DFT results

At the LDA level, the neutral V_Se defect in NiAs-type NiSe (periodic cell with 32 atoms) shows a D(E) averaged from about 0.4 eV below to about 0.4 eV above E_F of 0.751 states/eV per atom.
According to r2SCAN, the Zn_Sn defect in Ag6SnSb in Pmm2 (1 of 4 replaced) has a D(E) averaged from about 0.4 eV below to about 0.4 eV above E_F of 0.260 states/eV per atom.